- orthorhombic Zr2CoZn in Amm2: DFT (r2SCAN) avg. Bader vol. (Zr) 15.8 Å3, avg. Bader vol. (Co) 19.7 Å3, avg. Bader vol. (Zn) 19.3 Å3
- triclinic Ca2YFe4SbO12 in P-1: r²SCAN+U avg. Bader vol. (Ca) 11.5 Å3, avg. Bader vol. (Y) 12.3 Å3, avg. Bader vol. (Fe) 9.1 Å3, avg. Bader vol. (Sb) 8.9 Å3, avg. Bader vol. (O) 13.7 Å3
- monoclinic Cs2Au3H6 in C2/m: DFT (r2SCAN) avg. Bader vol. (Cs) 39.3 Å3, avg. Bader vol. (Au) 28.7 Å3, avg. Bader vol. (H) 10.8 Å3
- orthorhombic Ti5Al in Cmmm: DFT (r2SCAN) avg. Bader vol. (Ti) 15.5 Å3, avg. Bader vol. (Al) 23.4 Å3